First-principles data

According to r²SCAN+rVV10, the band of the skeletal bend at CH bonded to two C and Ru (mixed with the bend of CH bonded to two C and Ru; skeletal bend at Ru bonded to two C and 9 Ru; the 2nd highest in wavenumber of 3 such; one mode per cell) at the reacting site after the step RuCp2 → Ru(C5H5)* + C5H5* on bare Ru(0001) (1.0 nm² cell) (remark: such values missed their lab check in r2SCAN+rVV10; the product may have lower forms) has a harmonic frequency of 767 cm^-1.
According to HISS, Hg on Ti's site in tetragonal SrTiO3 (I4/mcm) (net spin 0 μB at charge 0 and 1 μB at charge -1, in a metastable form at charge 0) (remark: one charge is never the lowest (negative U); depends on the cell's size; may include a distortion of the host itself; such values missed their lab check) has a reorganisation energy λ for q = 0, starting at the q = -1 equilibrium geometry of 1.23 eV, a mean number of phonons emitted (Huang–Rhys factor) on relaxing in charge state 0 from the charge -1 geometry of 30, an energy of the effective phonon mode at charge 0, 1D configuration coordinate for the 0/-1 transition of 34 meV, a reorganisation energy λ for q = -1, starting at the q = 0 equilibrium geometry of 1.41 eV, a mean number of phonons emitted (Huang–Rhys factor) on relaxing in charge state -1 from the charge 0 geometry of 34 and an energy of the effective phonon mode at charge -1, 1D configuration coordinate for the 0/-1 transition of 36 meV.
According to CCSD(T) with measured sublimation enthalpies, the reaction WOCl4(g) + 8/17 (CH3)3CNH2(g) → W(s) + 5/17 CH3CCH(g) + CO(g) + 4/17 N2(g) + 4 HCl(g) has a ΔH_rxn(298 K) of 3.11 eV.
At the rev-vdW-DF2 level, an ordered monolayer of the thiol C11H25NS (R-SH → RS* + ½ H2, R = 11-aminoundecyl) on bare Co(0001) (3.81 molecules per nm², 1 per cell) (remark: this kind of calculation missed its lab check) shows a d_SAM (top uncoated-surface atom to top adsorbate atom, excl. H) of 11.8 Å.
At the optB88-vdW//rev-vdW-DF2 level, the reaction Cu(acac)* → Cu(CH3C(O)CHC(CH2)O)* + H* on Al/Cu-terminated η2-CuAl(001) (axes b < c < a) (acac: acetylacetonate) (remark: this method puts whole depositions too far uphill) shows an energy change of the surface reaction, each species adsorbed on its own of -0.27 eV.
According to harmonic transition-state theory on RPBE//rev-vdW-DF2, Al(N(CH3)2)3Cl* ⟶ Al(N(CH3)2)3* + Cl* over Al-terminated D023-ZrAl3(110) has a log10(kf/s⁻¹) at 200 °C of 9.6, a log10(kf/s⁻¹) at 300 °C of 10.4, a log10(kf/s⁻¹) at 400 °C of 11.0 and a log10 of the reverse rate constant in s⁻¹ at 300 °C, per site at unit coverages of 3.4.
At the RPBE//rev-vdW-DF2 level, the reaction Ru(Me-amd)(CO)* → Ru(CO)* + Me-amd* on Al/Ru-terminated RuAl(110) (Me-amd: N,N'-dimethylacetamidinate) (remark: this method puts whole depositions too far uphill) shows an energy change of the surface reaction, each species adsorbed on its own of 0.25 eV.
At the r²SCAN molecular dynamics level, one impact of a neutral 12 eV H atom on bare Si(100), with buckled dimers (p(2×2)) (incident along the normal, on a line that passes 1.79 Å from Si at the top and 0.84 Å from Si 1.4 Å below the top, slab at 0 K, depths below the host's highest atom, negative above it) (remark: the slab is thin for this impact; one trajectory, not a mean) shows a depth z of the projectile 0.2 fs into the simulation of -2.51 Å, a depth z of the projectile 1.5 fs into the simulation of -1.88 Å, a depth z of the projectile 2.8 fs into the simulation of -1.25 Å, a depth z of the projectile 4 fs into the simulation of -0.62 Å, a depth z of the projectile 5.3 fs into the simulation of 0.01 Å and a depth z of the projectile 6.6 fs into the simulation of 0.63 Å.
At the ωB97M-V/SMD//B3LYP-D4 with no outer waters level, [Ca(C2H3O2)(OH)(H2O)4](aq) (distorted capped octahedral, singlet, ligand bound by 2 carboxyl O; ligand, in any protonation state: acetate) shows a Ca–O(carboxyl) Wiberg bond index of 0.07, a Wiberg bond order of the Ca–hydroxide bond of 0.07, a minimum calcium–water Wiberg bond index of 0.04 and a WBI_max(Ca–OH₂) of 0.07.
At the DFT-r2SCAN level, the 36 Zn atoms in amorphous 2:1:3 indium-gallium-zinc oxide (undefected host, quenched structure no. 3) (remark: not checked against measurements; a learned potential made the glass) shows an initial-state ΔBE(Zn 1s), avg. of the 31 atoms bonded to 4 O vs. avg. of all Zn of -0.02 eV.
At the DFT-r2SCAN level, crystalline BAs (F-43m) containing 6.25 Ge_B impurities per hundred B sites (2.3×10²¹ cm⁻³) (neutral dopants in a periodic supercell, undoped r2SCAN lattice parameters, without SOC) (remark: not checked against measurements) shows a ΔEV on doping (host-core aligned) of -0.061 eV, a spectral weight retained by the valence band edge of 98 %, a percentage contribution of germanium to the valence band maximum (VBM) of 4.1 %, an EC(doped) − EC(undoped) with the host cores aligned of -0.209 eV, a fraction of spectral weight preserved at the conduction band edge of 95 % and a CBM weight on Ge of 9.0 %.
At the HSE06 ΔSCF on r²SCAN+rVV10 geometries level, a C atom (in C5HCuF6O2; bonded to 3 F and C; one of 2 alike) of the adsorbed product of the step O-H* + Cu(hfac)2 → O-Cu(hfac)* + Hhfac on silanol-terminated SiO2 (α-cristobalite, (101) face) with 4.9 single ≡Si–OH sites per nm² (surface concentration Γ = 0.61 nm⁻²) (remark: its lab check passed, but had no case like this; the product may have lower forms) shows a C 1s binding energy (referenced to the vacuum level of the adsorbate-free surface, calibrated to one measured line) of 298.87 eV.
According to DFT-r2SCAN, an O atom (bonded to 1 In and 2 Zn; 3.85 Å from the defect) at an O vacancy (charge 0; the missing O was bonded to 3 In and 1 Zn; nearest metals Zn at 1.5 Å, In at 2.1 Å, In at 2.1 Å, In at 2.6 Å and In at 3.5 Å) in amorphous 2:1:1 indium-gallium-zinc oxide (remark: not checked against measurements; a learned potential made the glass; it may ionize in a larger cell; with the core hole its sign may differ) has an initial-state chemical shift of the O 1s binding energy from its mean in the defect-free film of -0.50 eV and an initial-state O 1s core-level shift (CLS) from the same atom's binding energy in the pristine structure of -0.04 eV.
According to r²SCAN on HSE06 geometries, silicon-site sulfur in 4H-SiC (4H polytype, charge -1, spin 1/2, on the quasi-cubic site of Si, about Cs symmetry, nucleus: C with 1 S at 1.87 Å and 3 Si at 1.88 Å, 3.27 Å from the atom with the most spin) has a site spin magnetisation (Voronoi-cell integration) of 0.130 electrons.
At the RPBE//rev-vdW-DF2 level, the elementary step SiCl4* → SiCl3* + Cl* on the Ni/Si-terminated NiSi(111) surface precovered by 1.9 Me-amd nm⁻² (1.54 nm² cell, Me-amd: N,N'-dimethylacetamidinate) (remark: the search may have missed a lower arrangement of the layer; the saddle is mainly another motion than the bond's breaking; the clean surface's cell may differ in width) shows a transition-state destabilisation relative to the clean surface, both energies referenced to the gas (positive = less stable) of 0.14 eV.
At the r²SCAN on HSE06 geometries level, Si on Hf's site next to Si on Hf's site in monoclinic HfO2 (P21/c) (charge -1, spin 1/2, about C1 symmetry, nucleus: O with 1 Si at 1.67 Å and 2 Hf at 2.12 to 2.19 Å, 1.67 Å from the atom with the most spin) (remark: this charge is never the stable one; in a test radical the isotropic part was over 25% off the all-electron value) shows a ¹⁷O hyperfine coupling (Axx + Ayy + Azz)/3 of -53.6 MHz and a ¹⁷O anisotropic hfi parameter (A∥ − a)/2 of -7.45 MHz.
According to HSE06 on r²SCAN geometries, an O vacancy holding one H (charge 0; as H on metal; the missing O was bonded to 1 In and 2 Zn; nearest metals Zn at 1.5 Å, Zn at 2.2 Å, In at 2.3 Å, Ga at 3.0 Å and Zn at 3.4 Å) in low-density a-InGaZnO4 model with ρ = 5.53 g·cm⁻³ (remark: not checked against measurements; a learned potential made the glass; it may ionize in a larger cell; this form is never the stable one in HSE06) has an overall ESR hyperfine broadening from In, Ga and H nuclei (standard deviation σ) of 64.0 mT, a standard deviation of the full EPR spectrum due to In, Ga and H hyperfine splittings excluding the largest-contributing nucleus of 5.0 mT and an effective fraction of the ~170-atom cell over which the spin is delocalised (participation ratio) of 0.043.
At the harmonic transition-state theory on optB88-vdW//rev-vdW-DF2 level, the reaction MoO2(acac)2* → MoO2(acac)* + acac* on Mo(110) precovered with 1.7 acac per nm² (1.75 nm² cell, acac: acetylacetonate) (remark: the same calculation in rev-vdW-DF2 missed its lab check on clean surfaces' barriers; the layer rearranges into a higher form than its reference, and a lower one may exist; the search may have missed a lower arrangement of the layer; may be too fast, as any rise to the separated fragments isn't counted) shows a log10(kf/s⁻¹) at 200 °C of 0.8, a log10(kf/s⁻¹) at 300 °C of 2.9, a log10(kf/s⁻¹) at 400 °C of 4.4 and a log10 γ (reaction probability per gas-phase collision with the surface, no blocking by the layer, 300 °C) of 0.0.
According to binary-encounter-Bethe (BEB) theory on G0W0 levels//ωB97X-D3(BJ), gaseous MgCl(OEt) (name: chloro(ethoxo)magnesium) (remark: not checked against measurements) has a 100 eV total electron ionisation (EI) cross-section of 13.4 Å², a 200 eV total electron ionisation (EI) cross-section of 10.5 Å², a 500 eV total electron ionisation (EI) cross-section of 6.08 Å² and a 1000 eV total electron ionisation (EI) cross-section of 3.67 Å².
According to r²SCAN+rVV10, polar orthorhombic (Pca21) Hf0.5Zr0.5O2 with Al on 6.25% of the cation sites and F on 3.12% of the anion sites (stress-free, one quasi-random Hf15Zr15Al2O62F2 cell) has a volume per cation site of 33.36 Å^3 and a mean polar off-site displacement of the anion sublattice from fluorite of 0.252 Å.
According to r²SCAN+rVV10, HfO2 in the monoclinic P21/c phase, anion-codoped with N (1.56% of anion sites) and H (1.56% of anion sites) (fully relaxed Hf32O62NH supercell) has an effective coordination of Hf atoms of 6.7, a mean bond length around Hf of 2.126 Å, an effective coordination of O atoms of 3.4, a mean bond length around O of 2.127 Å, an effective coordination of H atoms of 2.9 and a mean bond length around H of 2.130 Å.
At the DFT-r2SCAN level, a Zn atom (bonded to 4 O; 2.48 Å from the defect) at interstitial H (charge -1; as H on metal; nearest metals Zn at 1.8 Å, Zn at 1.8 Å, Zn at 2.5 Å, Zn at 2.7 Å and In at 3.0 Å) in amorphous In-Ga-Zn oxide (In:Ga:Zn = 1:1:2) (remark: not checked against measurements; a learned potential made the glass; usually not the lowest form at this charge; without the cell's charged background, about 0.2 eV higher per unit of positive charge; with the core hole its sign may differ) shows an initial-state chemical shift of the Zn 1s binding energy from its mean in the defect-free film of -0.02 eV and an initial-state Zn 1s core-level shift (CLS) from the same atom's binding energy in the pristine structure of -0.15 eV.
According to r²SCAN+rVV10, a single Hf adatom on Pt(111) (remark: this method missed its lab check on barriers; the program warned about an electronic state) has a lowest hopping diffusion barrier of 0.190 eV.
According to HSE06-D3(BJ)//r²SCAN+rVV10, the reaction Ga(CH3)2* → GaCH3* + CH3* (decomposition of an adsorbed fragment; the group's CH3 moves to a surface In atom that is bonded to its site, and its Ga atom bonds to a surface P atom that is two bonds from its site) at two bonded surface atoms (In-CH3 and P-Ga(CH3)2) on otherwise clean InP(110) surface (surface cell area 1.47 nm²) (remark: r2SCAN+rVV10 missed its lab check on barriers) has an Ea of 0.83 eV and an activation energy of the reverse reaction of 0.46 eV.